AlF3 adsorbed on α-cristobalite SiO2(101) with 4.9 single silanols per nm², coverage 0.61 per nm², intact; rev-vdW-DF2//r2SCAN+rVV10 (remark: the same calculation in r2SCAN+rVV10 missed its lab check; counts from the monomer, though the vapour can be largely dimers); E_ads (negative for stable adsorption) -1.73 eV
atomic zinc adsorbed on ruthenium (0001) with oxygen preadsorbed at 11.8 atoms/nm², surface cell area 1.02 nm²; RPBE//rev-vdW-DF2 (remark: the same calculation in rev-vdW-DF2 missed its lab check on clean surfaces); adsorption energy (negative values indicate binding) -0.13 eV; coverage-induced change in adsorption energy from the clean surface (positive if weaker) 1.05 eV
MoOCl4 on fluorinated alpha-Al2O3(0001) with 15.3 bridge-bonded F per nm², not dissociated, surface concentration 0.73E14 cm-2; RPBE-D3//r2SCAN+rVV10 (remark: not checked against measurements); E_ads (negative for stable adsorption) -0.49 eV
SiMe4 adsorbed on hydroxylated monoclinic HfO2(-111), with 2.3 terminal OH and 2.3 bridging OH per nm², not dissociated, surface concentration 0.76E14 cm-2; r2SCAN+rVV10 (remark: not checked against measurements); E_ads (negative for stable adsorption) -0.67 eV
N2H4 adsorbed on Si(100)-(2×1), with one F on each dimer atom, coverage 0.85 per nm², intact; rev-vdW-DF2//r2SCAN+rVV10 (remark: not checked against measurements); E_ads (negative for stable adsorption) -0.71 eV